First-principles data

When a Si atom (bonded to 3 O at 1.63 to 1.68 Å and 1 Si at 2.58 Å; 1.4 Å from the defect's centre; 2.0 Å into the amorphous SiO2 from the interface) at an O vacancy (charge 0; 3.1 Å into the amorphous SiO2 from the interface) in a stack of all-amorphous Hf0.5Zr0.5O2-on-SiO2 stack is calculated with PBEsol ΔSCF on HSE06 geometries (remark: atoms' shifts narrowly missed their lab check; one small model of the interface; the frozen core made Si's shifts 12% too large in test molecules), the Si 2p core-level shift relative to the same atom in the defect-free structure is -0.68 eV, the Si 2p core-level shift in the initial-state approximation, with respect to the same atom in the absence of the defect is -0.10 eV and the final-state term of ΔEB(Si 2p) relative to the same atom in the defect-free model is -0.58 eV.

We ran PBEsol ΔSCF on r2SCAN geometries on the lithium–silicon complex (LiAl–SiAl) in wurtzite AlN (charge -1, atom: Si with 4 N at 1.70 to 1.80 Å, part of the defect) (remark: such values missed their lab check; the frozen core may make Si's shifts 10 to 20% too large) and found that its Si 2p core-level binding energy shift relative to substitutional Si on the Al site in charge state +1 is -1.19 eV.

We ran HSE06 ΔSCF on a Si atom (bonded to 3 C at 1.84 to 1.87 Å and 1 O at 1.84 Å; 1.9 Å from the defect's centre; 2.3 Å into the 4H-SiC from the interface) at a C vacancy (charge +2; 2.2 Å into the 4H-SiC from the interface) in a stack of SiO2-covered 4H-SiC(11-20) (remark: atoms' shifts narrowly missed their lab check; one small model of the interface; atoms move off their sites; the frozen core made Si's shifts 12% too large in test molecules) and found that its Si 2p core-level shift relative to the same atom in the defect-free structure is 1.86 eV.

We ran PBEsol ΔSCF on r2SCAN geometries on a substitutional mercury impurity at the silicon site (HgSi) in 4H-SiC (4H polytype, charge -2, on the Si site with 4 C at 1.89 to 1.90 Å, atom: Si with 4 C at 1.81 to 1.91 Å, 3.1 Å from the defect) (remark: such values missed their lab check; the frozen core may make Si's shifts 10 to 20% too large) and found that its ΔEB(Si 2p) relative to the same site in the perfect lattice is -0.97 eV and its Si 2p XPS chemical shift vs. the mean of all silicon sites in the defect-free crystal is -0.95 eV.

We ran HSE06 ΔSCF on r2SCAN geometries on the calcium–silicon complex (CaZr–SiZr) in baddeleyite (ZrO2) (charge -2, atom: Si with 4 O at 1.62 to 1.70 Å, part of the defect) (remark: such values missed their lab check; the frozen core may make Si's shifts 10 to 20% too large) and found that its Si 2p core-level binding energy shift relative to substitutional Si on the Zr site in charge state 0 is -0.72 eV.

We ran HSE06 ΔSCF on a Si atom (bonded to 4 O at 1.59 to 1.64 Å; 4.6 Å from the defect's centre; 5.4 Å into the amorphous SiO2 from the other interface) at interstitial H (charge +1; 4.8 Å into the amorphous SiO2 from the interface) in a stack of SiO2/Si(001) under 1.5% biaxial compressive strain (remark: atoms' shifts narrowly missed their lab check; one small model of the interface; the frozen core made Si's shifts 12% too large in test molecules; includes this model's interface dipole) and found that its Si 2p core-level shift relative to the mean binding energy inside defect-free Si is 5.04 eV.

When a Si atom (bonded to 3 O at 1.58 to 1.60 Å and 1 H at 1.60 Å; bonded to the added H; 1.9 Å into the amorphous SiO2 from the interface at the Ga face (0001) of GaN) at an O vacancy with added H (charge +1; 0.9 Å into the amorphous SiO2 from the interface at the Ga face (0001) of GaN) in a stack of SiO2 on the polar faces of GaN is calculated with HSE06 ΔSCF (remark: atoms' shifts narrowly missed their lab check; one small model of the interface; the frozen core made Si's shifts 12% too large in test molecules), the Si 2p core-level shift relative to the same atom in the defect-free structure is 0.79 eV.

When a Si atom (bonded to 2 N at 1.81 to 1.84 Å and 2 Si at 2.25 to 2.31 Å; 1.1 Å from the defect's centre; 3.7 Å into the amorphous Si3N4 from the interface at the N face (000-1) of Al0.25Ga0.75N) at an N vacancy (charge 0; spin moment 1 μB; 3.7 Å into the amorphous Si3N4 from the interface at the N face (000-1) of Al0.25Ga0.75N) in a stack of Si3N4 on the polar faces of Al0.25Ga0.75N is calculated with r2SCAN ΔSCF on HSE06 geometries (remark: atoms' shifts narrowly missed their lab check; one small model of the interface; the mean of any spin-split line; the carrier is trapped on other atoms nearby; the frozen core made Si's shifts 12% too large in test molecules), the core-level shift (CLS) of Si 2p from its mean binding energy inside the pristine (defect-free) amorphous Si3N4 is -1.12 eV.

When the silicon–yttrium complex (SiHf–YHf) in monoclinic HfO2 (#14) (charge -1, atom: Si with 4 O at 1.64 to 1.71 Å, part of the defect) is calculated with r2SCAN ΔSCF (remark: such values missed their lab check; the frozen core may make Si's shifts 10 to 20% too large), the Si 2p core-level binding energy shift relative to substitutional Si on the Hf site in charge state 0 is -0.30 eV, the Si 2p BE shift due to initial-state effects, relative to the Si-on-Hf defect at q = 0 is -0.35 eV and the final-state component of the Si 2p CLS (vs. Si_Hf with q = 0) is 0.05 eV.

When a Si atom (bonded to 3 N at 1.72 to 1.75 Å and 1 Se at 2.29 Å; bonded to the added Se; 6.0 Å into the amorphous Si3N4 from the other interface) at an N dangling bond (backed by two Si) with Se in place of the N (charge +1; spin moment 1 μB; 5.5 Å into the amorphous Si3N4 from the interface) in a stack of SiO2 over Si3N4 is calculated with HSE06 ΔSCF (remark: atoms' shifts narrowly missed their lab check; one small model of the interface; the mean of any spin-split line; the frozen core made Si's shifts 12% too large in test molecules), the core-level shift (CLS) of Si 2p from its mean binding energy inside the pristine (defect-free) amorphous Si3N4 is 0.96 eV.

When a Si atom (bonded to 2 O at 1.62 to 1.64 Å and 2 N at 1.70 to 1.78 Å; bonded to the added O; 3.5 Å into the amorphous Si4O5N2 from the interface) at an N dangling bond (backed by two Si) with O in place of the N (charge 0; 3.6 Å into the amorphous Si4O5N2 from the interface) in a stack of Si4O5N2 film on the Si(001) substrate is calculated with PBEsol ΔSCF on HSE06 geometries (remark: atoms' shifts narrowly missed their lab check; one small model of the interface; the frozen core made Si's shifts 12% too large in test molecules; includes this model's interface dipole), the Si 2p core-level shift relative to the mean binding energy inside defect-free Si is 2.91 eV, the initial-state component of the Si 2p binding-energy shift, referenced to the average peak position inside the pristine silicon is 1.18 eV and the contribution of final-state effects to ΔEB(Si 2p), measured from the mean EB inside the Si without the defect is 1.73 eV.

We ran PBEsol ΔSCF on HSE06 geometries on a Si atom (bonded to 4 O at 1.56 to 1.76 Å; 3.8 Å from the defect's centre; 0.3 Å into the amorphous Al2O3 from the interface) at an O vacancy with added 2 H (charge +4; 2.4 Å into the amorphous Al2O3 from the interface) in a stack of all-amorphous Al2O3-on-SiO2 stack (remark: atoms' shifts narrowly missed their lab check; one small model of the interface; includes a wider rearrangement of the stack; an unsure alignment; atoms move off their sites; the passivant doesn't stay bonded at the defect; the frozen core made Si's shifts 12% too large in test molecules; includes this model's interface dipole) and found that its core-level shift (CLS) of Si 2p from its mean binding energy inside the pristine (defect-free) amorphous SiO2 is 1.52 eV, its initial-state component of the Si 2p binding-energy shift, referenced to the average peak position inside the pristine a-SiO2 is 1.76 eV and its ΔBE(Si 2p), final-state component, w.r.t. avg. BE inside defect-free a-SiO2 is -0.24 eV.

When the silicon–titanium complex (SiHf–TiHf) in HfSiO4 (#141) (charge 0, atom: Si with 5 O at 1.72 to 1.91 Å and 1 Si at 2.55 Å, part of the defect) is calculated with r2SCAN ΔSCF (remark: such values missed their lab check; the frozen core may make Si's shifts 10 to 20% too large), the Si 2p XPS chemical shift relative to the defect-free host is 2.32 eV, the initial-state component of the silicon 2p XPS chemical shift, referenced to the defect-free host is 2.64 eV and the final-state relaxation contribution to the Si 2p BE shift from the perfect-lattice value is -0.32 eV.